Calculated properties

Task: estimate the harmonic transition-state theory on r²SCAN+rVV10//rev-vdW-DF2 result for the reaction CH3C(CH2)CH2* → tmm* + H* on Al-terminated Ni2Al3(10-11) (tmm: trimethylenemethane) (remark: the same calculation in rev-vdW-DF2 missed its lab check on barriers).
Answer: log₁₀ of the forward rate constant kf (s⁻¹) at 200 °C 4.5, log₁₀ of the forward rate constant kf (s⁻¹) at 300 °C 6.0, log₁₀ of the forward rate constant kf (s⁻¹) at 400 °C 7.1 and log10 of the reverse rate constant in s⁻¹ at 300 °C, per site at unit coverages -0.5

Q: What does harmonic transition-state theory on RPBE//rev-vdW-DF2 give for the reaction TaI2* → TaI* + I* on Al-terminated Al3Ta(110) precovered with 17.2 Al per nm² (1.4 nm² cell) (remark: the surface itself rearranges; an adsorbed state may be short-lived)?
A: The log₁₀ of the forward rate constant kf (s⁻¹) at 200 °C is 10.3, the log₁₀ of the forward rate constant kf (s⁻¹) at 300 °C is 10.9 and the log₁₀ of the forward rate constant kf (s⁻¹) at 400 °C is 11.3.

Task: estimate the harmonic transition-state theory on rev-vdW-DF2 result for the reaction AlH3(N(CH3)3)* → AlH3* + N(CH3)3* on Mo(110) precovered with 3.6 N(CH3)2 per nm² (1.12 nm² cell) (remark: this method missed its lab check on clean surfaces' barriers; the layer rearranges into a higher form than its reference, and a lower one may exist; it may split as it lands; no saddle, and the path may rise further; may be too fast, as any rise to the separated fragments isn't counted).
Answer: log₁₀ of the forward rate constant kf (s⁻¹) at 200 °C -1.9, log₁₀ of the forward rate constant kf (s⁻¹) at 300 °C 1.0 and log₁₀ of the forward rate constant kf (s⁻¹) at 400 °C 3.0

Task: estimate the harmonic transition-state theory on RPBE//rev-vdW-DF2 result for the reaction CF2C(O)CC(CF3)O* → CF2C(O)CC(CF2)O* + F* on Al/Cu-terminated η2-CuAl(001) (axes b < c < a).
Answer: log₁₀ of the forward rate constant kf (s⁻¹) at 200 °C 5.9, log₁₀ of the forward rate constant kf (s⁻¹) at 300 °C 7.1, log₁₀ of the forward rate constant kf (s⁻¹) at 400 °C 7.9 and log10 of the reverse rate constant in s⁻¹ at 300 °C, per site at unit coverages -4.6

Task: estimate the harmonic transition-state theory on rev-vdW-DF2 result for CCCHCHCHCO* → CHCHCHCC* + CO* on Ir(100) (remark: this method missed its lab check on barriers).
Answer: log₁₀ of the forward rate constant kf (s⁻¹) at 200 °C 9.7, log₁₀ of the forward rate constant kf (s⁻¹) at 300 °C 10.5, log₁₀ of the forward rate constant kf (s⁻¹) at 400 °C 11.1 and log10 of the reverse rate constant in s⁻¹ at 300 °C, per site at unit coverages 0.4

Q: What does harmonic transition-state theory on RPBE//rev-vdW-DF2 give for the reaction Ta(NH)Cl4* → TaCl4* + NH* on N-terminated ε-TaN(10-11) (remark: a bond is so stretched that an adsorbate may be little more than its pieces; the saddle has no imaginary mode on a rigid slab; the barrier may be too low, as DFT didn't follow the whole path)?
A: The log₁₀ of the forward rate constant kf (s⁻¹) at 200 °C is 4.9, the log₁₀ of the forward rate constant kf (s⁻¹) at 300 °C is 6.2 and the log₁₀ of the forward rate constant kf (s⁻¹) at 400 °C is 7.1.

Task: estimate the harmonic transition-state theory on optB88-vdW//rev-vdW-DF2 result for SiH3Cl* → SiH2Cl* + H* over Si-terminated NiSi2(111) in the presence of 5.2 CH2CHCH2 per nm² (1.15 nm² of surface per periodic cell) (remark: the same calculation in rev-vdW-DF2 missed its lab check on clean surfaces' barriers; the surface itself rearranges; the layer has a lower arrangement that the search missed; the layer rearranges into a higher form than its reference, and a lower one may exist; the search may have missed a lower arrangement of the layer).
Answer: log₁₀ of the forward rate constant kf (s⁻¹) at 200 °C -5.2, log₁₀ of the forward rate constant kf (s⁻¹) at 300 °C -2.3, log₁₀ of the forward rate constant kf (s⁻¹) at 400 °C -0.3 and log10 of the reverse rate constant in s⁻¹ at 300 °C, per site at unit coverages -5.3

Q: What does harmonic transition-state theory on optB88-vdW//rev-vdW-DF2 give for AlHI(ads) → AlI(ads) + H(ads) on Al/Cu-terminated θ-CuAl2(101) (remark: the same calculation in rev-vdW-DF2 missed its lab check on barriers; the saddle has no imaginary mode on a rigid slab)?
A: The log₁₀ of the forward rate constant kf (s⁻¹) at 200 °C is 9.5, the log₁₀ of the forward rate constant kf (s⁻¹) at 300 °C is 10.0, the log₁₀ of the forward rate constant kf (s⁻¹) at 400 °C is 10.4 and the log10 of the reverse rate constant in s⁻¹ at 300 °C, per site at unit coverages is 9.0.

Task: estimate the harmonic transition-state theory on RPBE//rev-vdW-DF2 result for the reaction SiI3* → SiI2* + I* on Si/Ti-terminated Ti5Si3(0001) (remark: the program warned about an electronic state; the barrier may be far too high, as the path may not begin at the reactant's lowest pose; no saddle, as the path falls straight to the products; further bonds break past the saddle).
Answer: log₁₀ of the forward rate constant kf (s⁻¹) at 200 °C 9.4, log₁₀ of the forward rate constant kf (s⁻¹) at 300 °C 10.1, log₁₀ of the forward rate constant kf (s⁻¹) at 400 °C 10.5 and log10 of the reverse rate constant in s⁻¹ at 300 °C, per site at unit coverages -1.9

Task: estimate the harmonic transition-state theory on RPBE//rev-vdW-DF2 result for the reaction Pt(MeCp)(CH3)3* + O* → Pt(cyclo[C(CH2)CHCHCHCH])(CH3)3* + OH* on Pt(111).
Answer: log10 of the forward rate constant in site⁻¹ s⁻¹ at 200 °C and unit coverages 5.4, log10 of the forward rate constant in site⁻¹ s⁻¹ at 300 °C and unit coverages 6.6 and log10 of the forward rate constant in site⁻¹ s⁻¹ at 400 °C and unit coverages 7.5

Task: estimate the harmonic transition-state theory on r²SCAN+rVV10//rev-vdW-DF2 result for the reaction Mo(cyclo[CCHCHCHCH])* → Mo* + cyclo[CCHCHCHCH]* on Mo/Si-terminated tetragonal MoSi2(110) (remark: the same calculation in rev-vdW-DF2 missed its lab check on barriers; DFT didn't follow the whole path).
Answer: log₁₀ of the forward rate constant kf (s⁻¹) at 200 °C -10.7, log₁₀ of the forward rate constant kf (s⁻¹) at 300 °C -6.7, log₁₀ of the forward rate constant kf (s⁻¹) at 400 °C -3.9 and log10 of the reverse rate constant in s⁻¹ at 300 °C, per site at unit coverages 7.1

Task: estimate the harmonic transition-state theory on optB88-vdW//rev-vdW-DF2 result for cyclo[C(CH3)(NCH3)N(CH3)SiH]* → cyclo[C(CH3)(NCH3)N(CH3)Si]* + H* on Ni(111) (remark: the same calculation in rev-vdW-DF2 missed its lab check on barriers; no saddle was found on the path).
Answer: log₁₀ of the forward rate constant kf (s⁻¹) at 200 °C 12.9, log₁₀ of the forward rate constant kf (s⁻¹) at 300 °C 13.0 and log₁₀ of the forward rate constant kf (s⁻¹) at 400 °C 13.1

Task: estimate the harmonic transition-state theory on optB88-vdW//rev-vdW-DF2 result for Hacac* → acac* + H* on the Al/Ru-terminated RuAl(110) surface (Hacac: acetylacetone (enol), acac: acetylacetonate) (remark: the same calculation in rev-vdW-DF2 missed its lab check on barriers).
Answer: log₁₀ of the forward rate constant kf (s⁻¹) at 200 °C 10.5, log₁₀ of the forward rate constant kf (s⁻¹) at 300 °C 11.0, log₁₀ of the forward rate constant kf (s⁻¹) at 400 °C 11.3, log10 of the reverse rate constant in s⁻¹ at 300 °C, per site at unit coverages 3.0 and log10 of the reaction probability per gas-surface collision at 300 °C 0.0

Q: What does harmonic transition-state theory on optB88-vdW//rev-vdW-DF2 give for the reaction Ru(EtCp)2* → Ru(EtCp)* + (EtCp)* on Ru(10-15) (remark: the same calculation in rev-vdW-DF2 missed its lab check on barriers; an adsorbate's ring lies on the surface, and has nearly left its metal)?
A: The log₁₀ of the forward rate constant kf (s⁻¹) at 200 °C is 12.5, the log₁₀ of the forward rate constant kf (s⁻¹) at 300 °C is 12.5, the log₁₀ of the forward rate constant kf (s⁻¹) at 400 °C is 12.5 and the log10 of the reverse rate constant in s⁻¹ at 300 °C, per site at unit coverages is -7.3.

Task: estimate the harmonic transition-state theory on optB88-vdW//rev-vdW-DF2 result for dissociation of adsorbed SiH4 into adsorbed SiH3 and adsorbed H on Ni-terminated δ-Ni2Si(100), axes ordered b < a < c, at a PF3 precoverage of 2.9 nm⁻² (1.05 nm² of surface per periodic cell) (remark: the same calculation in rev-vdW-DF2 missed its lab check on clean surfaces' barriers).
Answer: log₁₀ of the forward rate constant kf (s⁻¹) at 200 °C 13.0, log₁₀ of the forward rate constant kf (s⁻¹) at 300 °C 13.0, log₁₀ of the forward rate constant kf (s⁻¹) at 400 °C 13.0 and log10 of the reactive sticking coefficient at 300 °C, neglecting site blocking by the layer 0.0

Q: What does harmonic transition-state theory on RPBE//rev-vdW-DF2 give for the reaction Al(CH3)3* → Al(CH3)2* + CH3* on Al-terminated γ-TiAl(110) precovered with 17.5 Al per nm² (1.37 nm² of surface per periodic cell) (remark: an adsorbed state may be short-lived)?
A: The log₁₀ of the forward rate constant kf (s⁻¹) at 200 °C is 12.8, the log₁₀ of the forward rate constant kf (s⁻¹) at 300 °C is 12.8, the log₁₀ of the forward rate constant kf (s⁻¹) at 400 °C is 12.8 and the log10 of the reverse rate constant in s⁻¹ at 300 °C, per site at unit coverages is 9.2.

Q: What does harmonic transition-state theory on r²SCAN+rVV10//rev-vdW-DF2 give for the reaction Mo(HCl)(NH2)Cl4* → Mo(NH2)Cl4* + HCl* on Mo/N-terminated β-Mo2N(001) (remark: the same calculation in rev-vdW-DF2 missed its lab check on barriers; may include the slab's own magnetism)?
A: The log₁₀ of the forward rate constant kf (s⁻¹) at 200 °C is 12.3, the log₁₀ of the forward rate constant kf (s⁻¹) at 300 °C is 12.4, the log₁₀ of the forward rate constant kf (s⁻¹) at 400 °C is 12.4 and the log10 of the reverse rate constant in s⁻¹ at 300 °C, per site at unit coverages is -4.9.

Q: What does harmonic transition-state theory on RPBE//rev-vdW-DF2 give for ScI3(ad) → ScI2(ad) + I(ad) on Al/Sc-terminated Al3Sc(111) precovered with C2H5 at 5.2 × 10¹⁴ cm⁻² (1.16 nm² of surface per periodic cell) (remark: the layer rearranges into a higher form than its reference, and a lower one may exist; getting through the layer probably has a higher barrier; only an estimate, as no saddle converged; may be too fast, as any rise to the separated fragments isn't counted)?
A: The log₁₀ of the forward rate constant kf (s⁻¹) at 200 °C is -12.2, the log₁₀ of the forward rate constant kf (s⁻¹) at 300 °C is -7.9, the log₁₀ of the forward rate constant kf (s⁻¹) at 400 °C is -4.9 and the log10 of the reactive sticking coefficient at 300 °C, neglecting site blocking by the layer is -24.3.

Q: What does harmonic transition-state theory on optB88-vdW//rev-vdW-DF2 give for the reaction Zr(CH3NCH2)* → Zr* + CH3NCH2* on Al-terminated D023-ZrAl3(110) (remark: the same calculation in rev-vdW-DF2 missed its lab check on barriers)?
A: The log₁₀ of the forward rate constant kf (s⁻¹) at 200 °C is 0.5, the log₁₀ of the forward rate constant kf (s⁻¹) at 300 °C is 2.7, the log₁₀ of the forward rate constant kf (s⁻¹) at 400 °C is 4.2 and the log10 of the reverse rate constant in s⁻¹ at 300 °C, per site at unit coverages is 9.0.

Q: What does harmonic transition-state theory on rev-vdW-DF2 give for the reaction Ni(EtCp)2* → Ni(EtCp)* + (EtCp)* on Al/Ni-terminated NiAl(110) precovered with 12.2 Al per nm² (1.64 nm² of surface per periodic cell) (remark: this method missed its lab check on clean surfaces' barriers; DFT didn't follow the whole path; may be too fast, as any rise to the separated fragments isn't counted)?
A: The log₁₀ of the forward rate constant kf (s⁻¹) at 200 °C is 4.5, the log₁₀ of the forward rate constant kf (s⁻¹) at 300 °C is 6.0, the log₁₀ of the forward rate constant kf (s⁻¹) at 400 °C is 7.1 and the log10 of the reaction probability per gas-surface collision at 300 °C is -0.4.

Task: estimate the harmonic transition-state theory on optB88-vdW//rev-vdW-DF2 result for the reaction Ni(acac)2* → Ni(CH3C(O)CHC(CH2)O)(acac)* + H* on Ni/Si-terminated NiSi(111) precovered with 1.3 acac per nm² (1.54 nm² cell, acac: acetylacetonate) (remark: the same calculation in rev-vdW-DF2 missed its lab check on clean surfaces' barriers; may be too fast, as any rise to the separated fragments isn't counted).
Answer: log₁₀ of the forward rate constant kf (s⁻¹) at 200 °C 1.5, log₁₀ of the forward rate constant kf (s⁻¹) at 300 °C 3.5, log₁₀ of the forward rate constant kf (s⁻¹) at 400 °C 4.8 and log10 of the reactive sticking coefficient at 300 °C, neglecting site blocking by the layer 0.0

Q: What does harmonic transition-state theory on optB88-vdW//rev-vdW-DF2 give for the dissociation of SiHN(C(CH3)(NCH3))(CH3)* into Me-amd* and SiH* on Co(0001) (Me-amd: N,N'-dimethylacetamidinate) (remark: the same calculation in rev-vdW-DF2 missed its lab check on barriers)?
A: The log₁₀ of the forward rate constant kf (s⁻¹) at 200 °C is 10.9, the log₁₀ of the forward rate constant kf (s⁻¹) at 300 °C is 11.3, the log₁₀ of the forward rate constant kf (s⁻¹) at 400 °C is 11.6 and the log10 of the reverse rate constant in s⁻¹ at 300 °C, per site at unit coverages is 10.3.

Task: estimate the harmonic transition-state theory on r²SCAN+rVV10//rev-vdW-DF2 result for the reaction IrCl(CO)3* → Ir(CO)3* + Cl* on Si-terminated IrSi(011) (axes b < a < c) precovered with 7.6 Cl per nm² (1.57 nm² of surface per periodic cell) (remark: the same calculation in rev-vdW-DF2 missed its lab check on clean surfaces' barriers; a bond is so stretched that an adsorbate may be little more than its pieces; the layer rearranges into a higher form than its reference, and a lower one may exist; an adsorbed state may be short-lived; it may split as it lands; the barrier may be far too high, as the path may not begin at the reactant's lowest pose; may be too fast, as any rise to the separated fragments isn't counted).
Answer: log₁₀ of the forward rate constant kf (s⁻¹) at 200 °C 3.6, log₁₀ of the forward rate constant kf (s⁻¹) at 300 °C 5.2 and log₁₀ of the forward rate constant kf (s⁻¹) at 400 °C 6.3

Q: What does harmonic transition-state theory on r²SCAN+rVV10//rev-vdW-DF2 give for the surface reaction Ti(CH3)Cl3* + SiCl3* → Ti(CH3)Cl2* + SiCl4* on the Si-terminated C49-TiSi2(021) surface (axes a < c < b) (remark: the same calculation in rev-vdW-DF2 missed its lab check on barriers; an adsorbed state has a lower form, perhaps behind a barrier; the path may rise further; only an estimate, as no saddle converged; further bonds break past the saddle)?
A: The log10 of the forward rate constant in site⁻¹ s⁻¹ at 200 °C and unit coverages is 9.4, the log10 of the forward rate constant in site⁻¹ s⁻¹ at 300 °C and unit coverages is 9.8 and the log10 of the forward rate constant in site⁻¹ s⁻¹ at 400 °C and unit coverages is 10.1.

Task: estimate the harmonic transition-state theory on RPBE//rev-vdW-DF2 result for the surface reaction SiCl2F2* → SiCl2F* + F* on CsCl-type RuSi (110), Ru/Si-terminated, carrying 12.3 F per nm² beforehand (0.97 nm² of surface per periodic cell) (remark: the surface itself rearranges; the layer rearranges into a lower form than its reference; the layer has a lower arrangement that the search missed; counts from the reactant's rearranged layer; may include a further rebuilding of the surface; only an estimate, as no saddle converged; the reactant is unbound in this method, so this means little).
Answer: log₁₀ of the forward rate constant kf (s⁻¹) at 200 °C -26.2, log₁₀ of the forward rate constant kf (s⁻¹) at 300 °C -19.7 and log₁₀ of the forward rate constant kf (s⁻¹) at 400 °C -15.2

Q: What does harmonic transition-state theory on optB88-vdW//rev-vdW-DF2 give for SiH3Cl* → SiH3* + Cl* over Si-terminated NbSi2(10-12) in the presence of 7.8 CH3 per nm² (1.53 nm² of surface per periodic cell) (remark: the same calculation in rev-vdW-DF2 missed its lab check on clean surfaces' barriers; the surface itself rearranges; the layer rearranges into a higher form than its reference, and a lower one may exist; the barrier may be too high, as the path starts above the reactants' lowest state; may include a further rebuilding of the surface; the barrier may be too low, as DFT didn't follow the whole path)?
A: The log₁₀ of the forward rate constant kf (s⁻¹) at 200 °C is 4.6, the log₁₀ of the forward rate constant kf (s⁻¹) at 300 °C is 6.0, the log₁₀ of the forward rate constant kf (s⁻¹) at 400 °C is 7.0 and the log10 of the reverse rate constant in s⁻¹ at 300 °C, per site at unit coverages is 1.3.

Q: What does harmonic transition-state theory on r²SCAN+rVV10//rev-vdW-DF2 give for the dissociation of adsorbed HfH(NH2)F into adsorbed Hf(NH2)F and H on the Hf/N-terminated HfN(100) surface (remark: the same calculation in rev-vdW-DF2 missed its lab check on barriers)?
A: The log₁₀ of the forward rate constant kf (s⁻¹) at 200 °C is 6.3, the log₁₀ of the forward rate constant kf (s⁻¹) at 300 °C is 7.5, the log₁₀ of the forward rate constant kf (s⁻¹) at 400 °C is 8.4 and the log10 of the reverse rate constant in s⁻¹ at 300 °C, per site at unit coverages is 9.2.

Q: What does harmonic transition-state theory on optB88-vdW//rev-vdW-DF2 give for the elementary step SiBrI3* → SiI3* + Br* on the Si-terminated ZrSi2(021) surface, axes c < a < b (remark: the same calculation in rev-vdW-DF2 missed its lab check on barriers; an adsorbed state has a lower form, perhaps behind a barrier; the surface itself rearranges; only an estimate, as no saddle converged)?
A: The log₁₀ of the forward rate constant kf (s⁻¹) at 200 °C is 10.2, the log₁₀ of the forward rate constant kf (s⁻¹) at 300 °C is 10.4 and the log₁₀ of the forward rate constant kf (s⁻¹) at 400 °C is 10.6.

Task: estimate the harmonic transition-state theory on r²SCAN+rVV10//rev-vdW-DF2 result for the reaction CuCl* + Si(CH3)3* → Cu* + SiCl(CH3)3* on Cu(111) (remark: the same calculation in rev-vdW-DF2 missed its lab check on barriers; the path's real top is probably higher; only an estimate, as no saddle converged).
Answer: log10 of the forward rate constant in site⁻¹ s⁻¹ at 200 °C and unit coverages -5.5, log10 of the forward rate constant in site⁻¹ s⁻¹ at 300 °C and unit coverages -2.5, log10 of the forward rate constant in site⁻¹ s⁻¹ at 400 °C and unit coverages -0.4 and log10 of the reverse rate constant in s⁻¹ at 300 °C, per site at unit coverages 1.4

Q: What does harmonic transition-state theory on rev-vdW-DF2 give for Al(C2H5)3* → Al(C2H5)2* + C2H5* on the Al/Co-terminated CoAl(110) surface with 14.3 preadsorbed Al atoms/nm² (0.91 nm² of surface per periodic cell) (remark: this method missed its lab check on clean surfaces' barriers; an adsorbed state may be short-lived; it may split as it lands; the saddle has no imaginary mode on a rigid slab; may be too fast, as any rise to the separated fragments isn't counted)?
A: The log₁₀ of the forward rate constant kf (s⁻¹) at 200 °C is 12.6, the log₁₀ of the forward rate constant kf (s⁻¹) at 300 °C is 12.7 and the log₁₀ of the forward rate constant kf (s⁻¹) at 400 °C is 12.7.

Task: estimate the harmonic transition-state theory on optB88-vdW//rev-vdW-DF2 result for the conversion of adsorbed CH2CH2I and adsorbed oxygen into adsorbed CH2ICH and adsorbed OH on W(110) (remark: the same calculation in rev-vdW-DF2 missed its lab check on barriers; the path's real top is probably higher; only an estimate, as no saddle converged).
Answer: log10 of the forward rate constant in site⁻¹ s⁻¹ at 200 °C and unit coverages 2.5, log10 of the forward rate constant in site⁻¹ s⁻¹ at 300 °C and unit coverages 4.5 and log10 of the forward rate constant in site⁻¹ s⁻¹ at 400 °C and unit coverages 5.9

Q: What does harmonic transition-state theory on rev-vdW-DF2 give for Cl loss from CoCl2* to give CoCl* and Cl* on the Si-terminated (111) facet of CoSi2 already carrying 10.8 H adatoms per nm² (1.12 nm² of surface per periodic cell) (remark: this method missed its lab check on clean surfaces' barriers)?
A: The log₁₀ of the forward rate constant kf (s⁻¹) at 200 °C is 1.5, the log₁₀ of the forward rate constant kf (s⁻¹) at 300 °C is 3.5, the log₁₀ of the forward rate constant kf (s⁻¹) at 400 °C is 4.8, the log10 of the reverse rate constant in s⁻¹ at 300 °C, per site at unit coverages is -0.1 and the log10 of the reactive sticking coefficient at 300 °C, neglecting site blocking by the layer is 0.0.